First-principles data

1. Mo2N (R-3m), +3.38% shear strain between [0001] and [1-100]: r²SCAN density of states within about 0.2 eV of the Fermi level 0.527 states/eV per atom, mean Fermi velocity 4.205 10⁵ m/s
2. trigonal Pt₂Al₃ (P-3m1): WC density of states within about 0.2 eV of the Fermi level 0.175 states/eV per atom
3. ScCu2 (I4/mmm): PW91 density of states within about 0.2 eV of the Fermi level 0.380 states/eV per atom, mean Fermi velocity 5.060 10⁵ m/s
4. tetragonal IrCoNiSi₆ (I4mm), P = 6 GPa: optB88-vdW density of states within about 0.2 eV of the Fermi level 0.294 states/eV per atom
5. L10 AuCu (P4/mmm): PBE+SOC density of states within about 0.2 eV of the Fermi level 0.293 states/eV per atom
6. InH2F (P4/mmm), -1% biaxial strain in the (001) plane: rSCAN density of states within about 0.2 eV of the Fermi level 0.057 states/eV per atom
7. tetragonal Hf₂AuCuSi₄ (P-4m2), +1.6% biaxial strain parallel to (110), zero out-of-plane strain: PBEsol density of states within about 0.2 eV of the Fermi level 0.395 states/eV per atom, mean in-plane stress, positive in tension 5.113 GPa
8. GaBAsSb (R3m), on the lattice of InBAsSb: rev-vdW-DF2 density of states within about 0.2 eV of the Fermi level 0.435 states/eV per atom, mean Fermi velocity 7.134 10⁵ m/s
9. trigonal Cu₇GeSi (P3m1): PBE density of states within about 0.2 eV of the Fermi level 0.252 states/eV per atom
10. rhombohedral SnGe₃ (R3m): PBE+D3(BJ) density of states within about 0.2 eV of the Fermi level 0.067 states/eV per atom
11. monoclinic HfSnS₄ (C2/m), -2.4% uniaxial deformation along [001]: LDA density of states within about 0.2 eV of the Fermi level 0.092 states/eV per atom
12. KSb2 (Fd-3m): LDA+SOC (remark: doubtful) density of states within about 0.2 eV of the Fermi level 0.731 states/eV per atom
13. WC-type niobium(III) nitride, P = 2.5 GPa: r²SCAN density of states within about 0.2 eV of the Fermi level 0.085 states/eV per atom
14. Li4ReO4 (I4/m): PBE density of states within about 0.2 eV of the Fermi level 0.211 states/eV per atom, spin polarisation near the Fermi level 13.17 %, largest spin moment on one atom 0.142 μB
15. HfTiTaN3 (P3m1): PBE+SOC density of states within about 0.2 eV of the Fermi level 0.395 states/eV per atom
16. Ga4NAs3 (P3m1): PBE+D4 density of states within about 0.2 eV of the Fermi level 0.085 states/eV per atom